crystal; theory; result
tetragonal NdOBr(001) on top of cubic CdTe(100); r2SCAN+rVV10; "work of separation 0.188 J/m²; shortest distance across 3.23 Å; interface dipole -0.354 eV"
cubic GaP(110) on top of orthorhombic FeP2(101); r2SCAN+rVV10; "work of separation 1.60 J/m²; shortest distance across 2.18 Å; interface dipole -0.150 eV"
Fm-3m MgO(100) on Pbcn Rh2S3(100); r2SCAN+rVV10; "work of separation 0.642 J/m²; shortest distance across 2.60 Å; interface dipole -1.17 eV"
tetragonal RuO2(101) on top of trigonal Ta2C(01-11); r2SCAN+rVV10; "work of separation 3.81 J/m²; shortest distance across 1.89 Å; contact potential 0.665 eV"